Task: estimate the r2SCAN+rVV10 result for a fcc Co(110)/orthorhombic SrV2O6(001) stack (remark: this method failed a lab check: work of separation).
Answer: W_sep 1.30 J/m²

Q: What does HSE06 + SOC give for the AlxGa1−xAs (x = 0.75)/Al0.9375Ga0.0625As0.875P0.125 heterojunction, coherently strained to (001)-oriented GaAs?
A: The conduction-band offset (Al0.9375Ga0.0625As0.875P0.125 minus Al0.75Ga0.25As) is -0.158 eV, the valence-band offset (Al0.75Ga0.25As minus Al0.9375Ga0.0625As0.875P0.125) is 0.162 eV, the computed band gap of Al0.75Ga0.25As is 1.961 eV and the computed band gap of Al0.9375Ga0.0625As0.875P0.125 is 1.964 eV.

Q: What does r2SCAN+rVV10 give for a cubic Ir(110)/orthorhombic GeSe(100) stack (remark: this method failed a lab check: work of separation)?
A: The W_sep is 2.92 J/m².

Task: estimate the DFT (r2SCAN) result for a film of Ca5Au3 on Si(111).
Answer: interfacial energy per unit area (γ_int) 0.20 J/m²